First-principles data

With r2SCAN+U, we obtain for Ag2Pb2NpO6 (C2/m) an E_form of -1.57 eV atom⁻¹.
Calculations on C19H19FeN (P21) with r2SCAN+rVV10 yield an E_form of 0.01 eV atom⁻¹.
Calculations on YAlSn (I41md) with r²SCAN yield an E_form of -0.47 eV atom⁻¹.
With r2SCAN+rVV10, we obtain for OsBr₃Cl₂ (No. 2) an E_form of -0.40 eV atom⁻¹.
With r2SCAN+rVV10, we obtain for Cs₂RbPtO₂ (No. 58) an E_form of -1.07 eV atom⁻¹.
Calculations on Ba₂Pd₅Bi₃ (No. 72) with r2SCAN+rVV10 yield an E_form of -0.59 eV atom⁻¹.
Calculations on K2NiI2Br2 (Fmmm) with r2SCAN+U+rVV10 yield an E_form of -1.12 eV atom⁻¹.
With r2SCAN+U+rVV10, we obtain for Rb₃Na₃CrBr₈ (No. 12) an E_form of -1.67 eV atom⁻¹.
With r2SCAN+rVV10, we obtain for BaZrS₃ (No. 12) an E_form of -2.10 eV atom⁻¹.
With r²SCAN, we obtain for MgIn₂Al (No. 119) an E_form of 0.03 eV atom⁻¹.
Calculations on V₃Co₃Ga₂ (No. 224) with r²SCAN yield an E_form of -0.26 eV atom⁻¹.
Calculations on MgPdIn (Pnma) with r²SCAN yield an E_form of -0.53 eV atom⁻¹.
Calculations on CuSn₂SeS₃ (No. 166) with r²SCAN yield an E_form of -0.41 eV atom⁻¹.
Calculations on C10H10N2O2S (Cc) with r2SCAN+rVV10 yield an E_form of -0.18 eV atom⁻¹.
Calculations on NaFeHfS₃ (No. 2) with r²SCAN yield an E_form of -1.36 eV atom⁻¹.
With r²SCAN, we obtain for Na₃Np₂PuS₆ (No. 12) an E_form of -1.94 eV atom⁻¹.
With r²SCAN, we obtain for Zr6Pd5Cu (P-1) an E_form of -0.53 eV atom⁻¹.
Calculations on Fe₅NiIr₄ (No. 123) with r²SCAN yield an E_form of -0.15 eV atom⁻¹.
Calculations on Rb3DyBi2S6 (C2/m) with r2SCAN+rVV10 yield an E_form of -1.35 eV atom⁻¹.
Calculations on Rb₂Li₂P₂S₆ (No. 12) with r2SCAN+rVV10 yield an E_form of -1.03 eV atom⁻¹.
Calculations on Rb₃Mg₂SnCl₉ (No. 164) with r2SCAN+rVV10 yield an E_form of -2.07 eV atom⁻¹.
With r2SCAN+rVV10, we obtain for Cs3PSe4 (Pnma) an E_form of -1.10 eV atom⁻¹.
Calculations on Tl₃YNp₂Se₆ (No. 12) with r2SCAN+rVV10 yield an E_form of -1.45 eV atom⁻¹.
Calculations on K₂LiIn₃I₆ (No. 12) with r2SCAN+rVV10 yield an E_form of -1.00 eV atom⁻¹.
With r²SCAN, we obtain for SrYNi₂In₄ (No. 38) an E_form of -0.44 eV atom⁻¹.
Calculations on Cu₂(SO₄)₃ (No. 15) with r²SCAN yield an E_form of -1.05 eV atom⁻¹.
Calculations on Fe₂BeP (No. 225) with r²SCAN yield an E_form of -0.20 eV atom⁻¹.
With r²SCAN, we obtain for La2CoCu3As4 (P-4m2) an E_form of -0.70 eV atom⁻¹.
Calculations on Fr2SiSb2 (Ibam) with r2SCAN+rVV10 yield an E_form of -0.41 eV atom⁻¹.
Calculations on K₂TlAcO₄ (No. 10) with r²SCAN yield an E_form of -1.92 eV atom⁻¹.
With r²SCAN, we obtain for Ca₅Au₂Ga₂ (No. 64) an E_form of -0.59 eV atom⁻¹.
Calculations on RbPuV₂O₈ (No. 12) with r²SCAN yield an E_form of -2.67 eV atom⁻¹.